With optB88-vdW, we obtain for the (100) surface plane of Na2PdSe2 (space group Cmc2_1, no. 36) (5.5 Å thick) (remark: doubtful: it includes the strain energy of another functional's geometry) an E_surf of 0.9 J/m^2.
With SevenNet-l3i5 (machine-learned potential), we obtain for the (110) surface plane of Ti2W (space group I4/mmm, no. 139) (6.8 Å thick) an E_surf of 2.0 J/m^2.
Calculations on the (100) surface plane of SbTeSe (space group C2/m, no. 12) (12.5 Å thick) with PET-OMAD-S (machine-learned potential) yield an E_surf of 0.2 J/m^2.
Calculations on the (110) surface plane of TiTa4Nb5 (space group P4/mmm, no. 123) (9.3 Å thick) with rev-vdW-DF2 (remark: doubtful: it includes the strain energy of another functional's geometry) yield an E_surf of 2.4 J/m^2.
Calculations on the (001) surface plane of CaZn3Ge2 (space group C2/m, no. 12) (13.5 Å thick) with PBEsol yield an E_surf of 0.7 J/m^2.
Calculations on the (100) surface plane of Ni4Cu3Al (space group I4/mmm, no. 139) (7.2 Å thick) with HSE12s (remark: doubtful: it includes the strain energy of another functional's geometry) yield an E_surf of 1.8 J/m^2.
Calculations on the (100) surface plane of manganese aluminum (MnAl) (space group Pmma, no. 51) (21.3 Å thick) with r2SCAN (remark: doubtful) yield an E_surf of 1.5 J/m^2.
Calculations on the (010) surface plane of α-osmium tetraphosphide (4.7 Å thick) with HISS (remark: doubtful: it includes the strain energy of another functional's geometry) yield an E_surf of 1.8 J/m^2.
With r²SCAN+SOC, we obtain for the (10-10) surface plane of ZrRhGa (space group P-62m, no. 189) (6.2 Å thick) (remark: doubtful: it includes the strain energy of another functional's geometry) an E_surf of 2.1 J/m^2.
Calculations on the (11-20) surface plane of CaYPt4Sn2 (space group P-6m2, no. 187) (4.5 Å thick) with r²SCAN+SOC (remark: doubtful: it includes the strain energy of another functional's geometry) yield an E_surf of 1.1 J/m^2.
Calculations on the (001) surface plane of UPO4Cl (space group Cmcm, no. 63) (7.0 Å thick) with r2SCAN yield an E_surf of 0.5 J/m^2.
With PET-OMat-S (machine-learned potential), we obtain for the (110) surface plane of RuNi2Cu2Al5 (space group P4/mmm, no. 123) (8.4 Å thick) an E_surf of 1.5 J/m^2.
Calculations on the (100) surface plane of Sr2Ag2Ga (space group C2/c, no. 15) (20.0 Å thick) with r²SCAN+SOC (remark: doubtful: it includes the strain energy of another functional's geometry) yield an E_surf of 0.6 J/m^2.
Calculations on the (010) surface plane of Ti2ZnGe3 (space group Amm2, no. 38) (9.1 Å thick) with PET-OMat-S (machine-learned potential) yield an E_surf of 1.6 J/m^2.
Calculations on the (11-20) surface plane of ScInAl (space group P-6m2, no. 187) (11.6 Å thick) with PET-OMat-S (machine-learned potential) yield an E_surf of 0.8 J/m^2.
Calculations on the (100) surface plane of Al2BP3 (space group Imm2, no. 44) (7.2 Å thick) with r2SCAN yield an E_surf of 1.0 J/m^2.
Calculations on the (101) surface plane of Sc2Rh4Pt2B (space group I4/mmm, no. 139) (18.4 Å thick) with HSE06 (remark: doubtful: it includes the strain energy of another functional's geometry) yield an E_surf of 2.2 J/m^2.
With vdW-DF2, we obtain for the (110) surface plane of Pt3Cu (space group P4/mmm, no. 123) (3.9 Å thick) (remark: doubtful: it includes the strain energy of another functional's geometry) an E_surf of 1.2 J/m^2.
Calculations on the (010) surface of Zr5TiZn6 (space group Cmmm) (13.8 Å film) with SevenNet-0 (machine-learned potential) yield an E_surf of 1.5 J/m^2.
Calculations on the (101) surface plane of Y5RhPd4 (space group P4/mmm, no. 123) (6.8 Å thick) with PET-OMAD-S (machine-learned potential) yield an E_surf of 1.4 J/m^2.
With PBEsol, we obtain for the (010) surface plane of PdNiSn4 (space group P2_1/c, no. 14) (7.0 Å thick) (remark: doubtful: the cells may differ in a second way, such as a distortion that only some of them made, so their differences needn't come from the stated change) an E_surf of 0.7 J/m^2.
Calculations on the (100) surface of Ni2Si (space group P4/nmm) (8.5 Å film) with HSE03 (remark: doubtful: it includes the strain energy of another functional's geometry) yield an E_surf of 1.9 J/m^2.
Calculations on the (10-11) surface plane of ZrTa2Ir2Ga2 (space group R-3m, no. 166) (7.4 Å thick) with LDA (remark: doubtful: it includes the strain energy of another functional's geometry) yield an E_surf of 2.6 J/m^2.
Calculations on the (010) surface plane of Sn5Se6 (space group C2/m, no. 12) (18.4 Å thick) with LDA (remark: doubtful: it includes the strain energy of another functional's geometry) yield an E_surf of 0.6 J/m^2.
With r2SCAN, we obtain for the (100) surface plane of Ta5Pt (space group C2/m, no. 12) (9.6 Å thick) an E_surf of 3.6 J/m^2.
Calculations on the (001) surface of MgTiO3 (space group P-1) (10.1 Å film) with SevenNet-l3i5 (machine-learned potential) yield an E_surf of 0.6 J/m^2.
With HISS, we obtain for the (100) surface plane of GdPd2Si (space group Pnma, no. 62) (11.0 Å thick) (remark: doubtful: it includes the strain energy of another functional's geometry) an E_surf of 1.7 J/m^2.
With PET-OMat-S (machine-learned potential), we obtain for the (10-10) surface of ScZrIn (space group P63/mmc) (17.3 Å film) an E_surf of 1.3 J/m^2.
Calculations on the (010) surface plane of Sr2PdO3 (space group Immm, no. 71) (8.0 Å thick) with PBEsol yield an E_surf of 1.2 J/m^2.
With HSE06, we obtain for the (010) surface plane of ordered Cd0.5Zn0.5S (space group Pmc2_1, no. 26) (6.9 Å thick) an E_surf of 0.4 J/m^2.
With HSE06, we obtain for the (100) surface of α-VIr (space group Cmmm) (11.5 Å film) (remark: doubtful: it includes the strain energy of another functional's geometry) an E_surf of 3.7 J/m^2.
Calculations on the (10-10) surface plane of Au5CuSn6 (space group P-31m, no. 162) (12.9 Å thick) with HSE06 (remark: doubtful: it includes the strain energy of another functional's geometry) yield an E_surf of 0.7 J/m^2.